Simulation summary

Within r2SCAN meta-GGA, tetragonal Mg2HfV in P4/m is found to have a calculated band gap of 0.00 eV.
Within r2SCAN meta-GGA, tetragonal Ta20B13 in I4/mcm (no spin) is found to have a V/N of 12.7 Å³/atom.